DFT results

PBEsol on HSE06 geometries predicts that a H–Mg defect pair (Hᵢ–Mg(Al)) in w-AlN (charge -1, spin 1/2, about Cs symmetry, nucleus: Al with 4 N at 1.87 to 1.92 Å and 1 H at 1.97 Å, 1.97 Å from the atom with the most spin, mean of 2 alike) (remark: this charge is never the stable one) has a ²⁷Al CQ of -1.53 MHz and a spin density integrated over the atom's Voronoi cell of 0.008 electrons. r2SCAN+rVV10 predicts that a free-standing (001) film of 6 cation layers cut from antipolar orthorhombic (Pbca) HfO2 (indexed on a 10.0 × 5.2 × 5.0 Å cell, bare, doped with 2 Y for Hf and 1 O vacancy per 52 Å² cell, dopants in the second cation layer) (remark: this method missed its lab check; includes a lasting rearrangement of the host; includes a move of the O vacancy to the surface; includes a rearrangement of a face with the dopants in the middle) has an Y seg. energy vs. mid-slab position (favourable when negative) of -0.357 eV per Y.